Calculated properties

W$_{2}$CoPt$_{2}$Ni (P4mm) / r²SCAN / total magnetic moment per atom: 0.38 μB per atom
CaB$_{2}$S$_{4}$ (Cccm) / HSE06 (remark: doubtful) / m$_{h}$* (harmonic average over directions): 0.614 m_e
C$_{6}$H$_{2}$Cl$_{2}$N$_{2}$O (P2$_{1}$2$_{1}$2$_{1}$) / rVV10 (remark: doubtful) / m$_{h}$* (harmonic average over directions): 7.561 m_e
HgSnSeTe (P4/mmm) / HSE06 (remark: doubtful: it includes the strain energy of another functional's geometry) / heat of formation: -0.21 eV per atom